{"compound": "BiAuRbCs", "space_group": "Ama2, No. 40", "method": "GAM", "electron effective mass [electron masses]": 0.18}